DFT results

Ta6V3O11 (space group P-3m1), double counting: following, bands: r2scan, kelvin: 600, wavelength: 633 | r²SCAN+DMFT at 600 K with no U on the anions | paramagnetic band gap in the DMFT optical calculation: 1.4 eV | DMFT reflectance at 633 nm: 32 % | α_DMFT(λ = 633 nm): 5.8 per μm | E(α = 5 μm⁻¹) in DMFT (insulator): 1.9 eV | DMFT solar absorptance of an insulating film 200 nm thick: 50 %
(11-20) AuMg2 surface (space group #180) | r2SCAN (remark: perhaps lowered by a distortion) | specific surface energy: 0.75 J/m²
Sc2YZr (space group #166) | r2SCAN | maximum atomic magnetic moment μ_max: 0.22 μB | spontaneous magnetization: 0.00 T | magnitude of the spin polarisation of the Fermi-level density of states: 0.00 % | energy change from FM to the most stable non-FM ordering: -16 meV per magnetic atom
KNbO2 (space group #187) | r2SCAN | compression modulus: 153 GPa
Ag2CdSnTe4 (space group I-4), temperature: 600, carriers: electrons, doping: 19 | r2SCAN | effective PO phonon energy ħω_PO: 17 meV | longitudinal elastic modulus (AMSET input): 59 GPa
2H epsilon-GaSe | optB86b-vdW | magnetic moment per atom: 0.00 μ_B/atom
GaLiPd2 (space group #123) | r2SCAN | V/N: 13.6 Å³/atom
AgBi2S3Se2SnTl (space group #160) | r²SCAN+rVV10 | V/N: 25.4 Å³/atom
PbNi2V2O8 (space group I41cd) | r²SCAN+U | crystallographic density Dx: 5.83 g/cm^3 | signed distance to the hull of all other phases (positive above): -12 meV atom⁻¹
Ti4CN3 (space group R-3m), (01-18) surface | r2SCAN | vacuum work function: 3.04 eV
RaSe7Tl4 (space group #31) | r²SCAN+rVV10 | compression modulus: 27 GPa
SrCa2PbSe3S (space group P4/mmm), (001) surface | r2SCAN | specific surface energy: 0.37 J/m²
AgGaGeSiP4 (space group I-4), (103) surface | r²SCAN+rVV10 | specific surface energy: 0.98 J/m²
(001) ScSnTe surface (space group #129) | r2SCAN | specific surface energy: 0.38 J/m²
Cu2InS2Se (space group #9) | r2SCAN | room-temperature resistivity: 36.6 uOhm cm
Ca2Cs2Mo2O12RbV (space group #15) | r2SCAN | compression modulus: 44 GPa